First-principles data

Task: estimate the r2SCAN meta-GGA result for the (001) surface of LiBeP (P4/nmm).
Answer: surface energy 0.43 J/m2